Computed values

According to r2SCAN with hybrid band edges, an a-Ti0.8Y0.2O1.9 gate dielectric on InGaP2 (remark: a learned potential made the glass; this method failed its lab check) has a conduction band offset ΔEc (positive if lower in InGaP2) of 0.705 eV.
At the r2SCAN+rVV10 with HSE06 band edges level, cubic Ir2P (110) on top of orthorhombic ZnAs (010) (remark: this method failed a lab check: a barrier's change between two metals on one substrate) shows an n-SBH of 0.95 eV and a p-SBH of -0.04 eV.
According to r2SCAN+rVV10 with HSE06 band edges, Zr(0001) on LaInO3(010) (orthorhombic perovskite structure) (remark: the interface didn't stay intact) has an n-SBH of 0.53 eV.
At the r2SCAN+rVV10 with HSE06 band edges level, the Ta (110)–monolayer Bi2Se3 interface (remark: the sheet didn't stay whole; this method failed a lab check: a barrier's change between two contacts, against spectra) shows an n-SBH of -0.515 eV.
According to r2SCAN+rVV10 with HSE06 band edges, α-cristobalite-structured SiO2 (111) covered by Au (111) has an n-SBH of 3.18 eV. In the lab, Au on SiO2 (amorphous) shows a Schottky barrier for electrons of 4.05 eV (film, MOS capacitance-voltage).
At the r2SCAN+rVV10 with HSE06 band edges level, tetragonal TiAl (101) on top of rhombohedral BiAlO3 (11-20) (remark: this method failed a lab check: a barrier's change between two metals on one substrate) shows an n-SBH of 0.70 eV.
At the r2SCAN+rVV10 with HSE06 band edges level, orthorhombic AuSn4 (010) on top of orthorhombic FeSe2 (010) (remark: this method failed a lab check: a barrier's change between two metals on one substrate) shows an n-SBH of 1.04 eV and a p-SBH of 0.51 eV.
According to r2SCAN with HSE06 band edges, the AlGaN2 (10-10)/IrSn2 interface (remark: this method failed its lab check) has an n-SBH of 1.86 eV and a p-SBH of 2.32 eV.